DFT results

[PBEsol+D3] Ag4Hg2Sn2SeS3Te4 (space group Cm), at 2 GPa: calculated band gap = 0.00 eV
[HSE06+D3] ScSiSe3 (space group R-3, No. 148), under biaxial strain of +4.5% in the (0001) plane, other dimensions fixed: calculated band gap = 2.19 eV
[hybrid DFT (HSE06)] MgSnSeTe (space group P63mc): calculated band gap = 1.22 eV
[DFT-LDA] PbAlZn4Y4 (space group P4/m, No. 83): calculated band gap = 0.00 eV
[v2-sregTM] CrLi2RbO4 (space group I-42m, No. 121), ferromagnetic (110) planes stacked antiferromagnetically: calculated band gap = 0.36 eV
[DFT (r2SCAN)] Co4MnTi (space group F-43m, No. 216) (remark: doubtful): calculated band gap = 0.00 eV
[r2SCAN+rVV10] HfNb3Mo2Ge4 (space group Amm2): calculated band gap = 0.00 eV
[HSE12s] AuNb8 (space group I4/mmm, No. 139), under biaxial strain of +2% in the (001) plane, other dimensions fixed: calculated band gap = 0.00 eV